Computed values

gaseous Zn(SiH3)2 (name: bis(silyl)zinc) was studied in binary-encounter-Bethe (BEB) theory on Hartree-Fock orbitals with an ωB97M-V threshold (remark: not checked against measurements), where its k$_{ion}$ (Maxwellian electrons, k$_{BT}$ = 2 eV) equals 5.1e-16 m³/s, its k$_{ion}$ (Maxwellian electrons, k$_{BT}$ = 3 eV) equals 3.7e-15 m³/s, its k$_{ion}$ (Maxwellian electrons, k$_{BT}$ = 5 eV) equals 2.1e-14 m³/s and its k$_{ion}$ (Maxwellian electrons, k$_{BT}$ = 10 eV) equals 9.9e-14 m³/s.

Within binary-encounter-Bethe (BEB) theory on Hartree-Fock orbitals with an ωB97M-V threshold, gaseous GeH (name: germylidyne radical) (remark: not checked against measurements) is found to have a k$_{ion}$ (Maxwellian electrons, k$_{BT}$ = 2 eV) of 6.6e-16 m³/s, a k$_{ion}$ (Maxwellian electrons, k$_{BT}$ = 3 eV) of 3.5e-15 m³/s, a k$_{ion}$ (Maxwellian electrons, k$_{BT}$ = 5 eV) of 1.5e-14 m³/s and a k$_{ion}$ (Maxwellian electrons, k$_{BT}$ = 10 eV) of 5.4e-14 m³/s.

gaseous GaMe2(NMe3) (name: dimethyl(trimethylamine)gallium) was studied in binary-encounter-Bethe (BEB) theory on Hartree-Fock orbitals with an ωB97M-V threshold (remark: not checked against measurements), where its k$_{ion}$ (Maxwellian electrons, k$_{BT}$ = 2 eV) equals 1.7e-15 m³/s, its k$_{ion}$ (Maxwellian electrons, k$_{BT}$ = 3 eV) equals 7.3e-15 m³/s, its k$_{ion}$ (Maxwellian electrons, k$_{BT}$ = 5 eV) equals 3.3e-14 m³/s and its k$_{ion}$ (Maxwellian electrons, k$_{BT}$ = 10 eV) equals 1.5e-13 m³/s.

gaseous SnF(NH2)2 (name: diamidofluorotin) was studied in binary-encounter-Bethe (BEB) theory on Hartree-Fock orbitals with an ωB97M-V threshold (remark: not checked against measurements), where its k$_{ion}$ (Maxwellian electrons, k$_{BT}$ = 2 eV) equals 2.7e-16 m³/s, its k$_{ion}$ (Maxwellian electrons, k$_{BT}$ = 3 eV) equals 1.9e-15 m³/s, its k$_{ion}$ (Maxwellian electrons, k$_{BT}$ = 5 eV) equals 1.2e-14 m³/s and its k$_{ion}$ (Maxwellian electrons, k$_{BT}$ = 10 eV) equals 6.1e-14 m³/s.

Within binary-encounter-Bethe (BEB) theory on Hartree-Fock orbitals with an ωB97M-V threshold, gaseous PtMe3 (name: trimethylplatinum) (remark: not checked against measurements; Hartree-Fock's electronic state may differ from DFT's) is found to have a k$_{ion}$ (Maxwellian electrons, k$_{BT}$ = 2 eV) of 4.9e-16 m³/s, a k$_{ion}$ (Maxwellian electrons, k$_{BT}$ = 3 eV) of 3.4e-15 m³/s, a k$_{ion}$ (Maxwellian electrons, k$_{BT}$ = 5 eV) of 2.1e-14 m³/s and a k$_{ion}$ (Maxwellian electrons, k$_{BT}$ = 10 eV) of 1.1e-13 m³/s.

Within binary-encounter-Bethe (BEB) theory on Hartree-Fock orbitals with an ωB97M-V threshold, gaseous SiMe2F (name: fluorodimethylsilicon) (remark: not checked against measurements) is found to have a k$_{ion}$ (Maxwellian electrons, k$_{BT}$ = 2 eV) of 3.7e-16 m³/s, a k$_{ion}$ (Maxwellian electrons, k$_{BT}$ = 3 eV) of 2.2e-15 m³/s, a k$_{ion}$ (Maxwellian electrons, k$_{BT}$ = 5 eV) of 1.3e-14 m³/s and a k$_{ion}$ (Maxwellian electrons, k$_{BT}$ = 10 eV) of 6.4e-14 m³/s.

Within binary-encounter-Bethe (BEB) theory on Hartree-Fock orbitals with an ωB97M-V threshold, gaseous SiH2(NEt2) (name: (diethylamido)dihydridosilicon) (remark: not checked against measurements) is found to have a k$_{ion}$ (Maxwellian electrons, k$_{BT}$ = 2 eV) of 7.9e-16 m³/s, a k$_{ion}$ (Maxwellian electrons, k$_{BT}$ = 3 eV) of 4.4e-15 m³/s, a k$_{ion}$ (Maxwellian electrons, k$_{BT}$ = 5 eV) of 2.4e-14 m³/s and a k$_{ion}$ (Maxwellian electrons, k$_{BT}$ = 10 eV) of 1.2e-13 m³/s.

Within binary-encounter-Bethe (BEB) theory on Hartree-Fock orbitals with an ωB97M-V threshold, gaseous AlF2Br (name: bromodifluoroaluminium) (remark: not checked against measurements) is found to have a k$_{ion}$ (Maxwellian electrons, k$_{BT}$ = 2 eV) of 9.3e-17 m³/s, a k$_{ion}$ (Maxwellian electrons, k$_{BT}$ = 3 eV) of 9.8e-16 m³/s, a k$_{ion}$ (Maxwellian electrons, k$_{BT}$ = 5 eV) of 7.7e-15 m³/s and a k$_{ion}$ (Maxwellian electrons, k$_{BT}$ = 10 eV) of 4.6e-14 m³/s.

gaseous Al(NH2) (name: amidoaluminium) was studied in binary-encounter-Bethe (BEB) theory on Hartree-Fock orbitals with an ωB97M-V threshold (remark: not checked against measurements), where its k$_{ion}$ (Maxwellian electrons, k$_{BT}$ = 2 eV) equals 5.7e-16 m³/s, its k$_{ion}$ (Maxwellian electrons, k$_{BT}$ = 3 eV) equals 3.3e-15 m³/s, its k$_{ion}$ (Maxwellian electrons, k$_{BT}$ = 5 eV) equals 1.5e-14 m³/s and its k$_{ion}$ (Maxwellian electrons, k$_{BT}$ = 10 eV) equals 6e-14 m³/s.

gaseous HfH3 (name: hafnium trihydride) was studied in binary-encounter-Bethe (BEB) theory on Hartree-Fock orbitals with an ωB97M-V threshold (remark: not checked against measurements; Hartree-Fock's electronic state may differ from DFT's), where its k$_{ion}$ (Maxwellian electrons, k$_{BT}$ = 2 eV) equals 4.7e-16 m³/s, its k$_{ion}$ (Maxwellian electrons, k$_{BT}$ = 3 eV) equals 2.9e-15 m³/s, its k$_{ion}$ (Maxwellian electrons, k$_{BT}$ = 5 eV) equals 1.5e-14 m³/s and its k$_{ion}$ (Maxwellian electrons, k$_{BT}$ = 10 eV) equals 6.3e-14 m³/s.

Within binary-encounter-Bethe (BEB) theory on Hartree-Fock orbitals with an ωB97M-V threshold, gaseous Ta(OH)3 (name: trihydroxotantalum) (remark: not checked against measurements; Hartree-Fock's electronic state may differ from DFT's) is found to have a k$_{ion}$ (Maxwellian electrons, k$_{BT}$ = 2 eV) of 1.5e-15 m³/s, a k$_{ion}$ (Maxwellian electrons, k$_{BT}$ = 3 eV) of 6.2e-15 m³/s, a k$_{ion}$ (Maxwellian electrons, k$_{BT}$ = 5 eV) of 2.4e-14 m³/s and a k$_{ion}$ (Maxwellian electrons, k$_{BT}$ = 10 eV) of 8.8e-14 m³/s.

gaseous SiH(CF3) (name: hydrido(trifluoromethyl)silicon) was studied in binary-encounter-Bethe (BEB) theory on Hartree-Fock orbitals with an ωB97M-V threshold (remark: not checked against measurements), where its k$_{ion}$ (Maxwellian electrons, k$_{BT}$ = 2 eV) equals 1.6e-16 m³/s, its k$_{ion}$ (Maxwellian electrons, k$_{BT}$ = 3 eV) equals 1.3e-15 m³/s, its k$_{ion}$ (Maxwellian electrons, k$_{BT}$ = 5 eV) equals 8e-15 m³/s and its k$_{ion}$ (Maxwellian electrons, k$_{BT}$ = 10 eV) equals 4.4e-14 m³/s.